Cu(P(CH3)3)(acac) adsorbed on Al-terminated θ-CuAl2(001) (acac: acetylacetonate) was studied in rev-vdW-DF2 (remark: a bond is so stretched that an adsorbate may be little more than its pieces), where its maximum C–P bond distance in the adsorbate equals 1.84 angstrom.